Calculated properties

With DFT (r2SCAN), we obtain for tetragonal GaPd5Y in P4/mmm (with the lattice vectors of YPd5Si) an e-ph resistivity at 300 K (I ∥ ab) of 9.130 micro-ohm cm, a phonon-limited resistivity along the c axis at 300 K of 10.36 micro-ohm cm, an electron-phonon mass enhancement parameter λ of 0.154 and an electronic mean free path at T = 300 K of 20.14 nm.

Calculations on trigonal InAl5As6 in P-31m (ε_[1-100] = -3%, uniaxial) with DFT (r2SCAN) yield a cell parameter a of 6.462 Å, a cell parameter along the c axis of 6.109 Å, a ρ_calc of 5.146 g/cm³, a ⟨d_NN⟩ of 2.617 Å, a minimum first-shell coordination distance d_min of Al of 2.587 Å and a first-shell Al bond distance (max.) of 2.722 Å.

Calculations on rhombohedral TiAsPS6 in R3 with PET-OMAD-S+D3(BJ) (machine-learned potential) yield a shear modulus (VRH average) of 21.54 GPa, an isotropic Young's modulus in the Voigt–Reuss–Hill (VRH) scheme of 48.48 GPa, an elastic stiffness constant C11 of 61.23 GPa, an elastic stiffness constant C12 of 9.04 GPa, an elastic stiffness constant C13 of 3.07 GPa and an elastic stiffness constant C33 of 44.69 GPa.

With AM05, we obtain for trigonal WPbBaO6 in P312 (remark: doubtful) a harmonic average of the effective mass of holes over crystal directions of 4.884 mₑ.